DFT results

We ran r2SCAN meta-GGA on AlMoW2 (space group Ama2) and found that its average interband dielectric loss factor ε″ over the 800–2500 nm band is 41.